First-principles data

Crystal & Symmetry & System & Theory & Remark & Result \\
\hline
As1 In3 P2 & Cc & - & the study of doping limits (r2SCAN+rVV10, against HSE06's band edges) & - & EC − EF at the n-type doping limit -0.93 eV; p-type doping limit above the VBM -0.56 eV; lower of the two doping limits, each measured into the gap from its band edge -0.93 eV \\
Hg1 O2 Pb1 & R-3m & - & r2SCAN, over all directions & - & conduction-band effective mass 0.44 m_e \\
As2 O1 Sc4 (101) surface & I4/mmm & - & DFT-r2SCAN & on (101), with the saddle 0.76 eV below the gas & r2SCAN activation energy for NH3 dissociation from the gas phase 0.00 eV \\
Ag2GaAlS4 & I-4 & - & DFT-r2SCAN & - & formation energy per atom -0.77 eV atom⁻¹ \\
Pt31AuS32 & Immm & - & DFT-r2SCAN & - & computed band-gap energy 0.07 eV \\
Bi6MoO12 & R-3 & (11-20) surface, on: anion & DFT-r2SCAN & - & anion-site hydrogen adsorption energy ΔE_ads -0.11 eV \\
GeSb4S7 & P-3m1 & - & r2SCAN+D4 & - & net magnetization 0.00 μB/atom \\
In1 S3 Sc1 & C2/m & - & DFT-r2SCAN & - & K0 48 GPa \\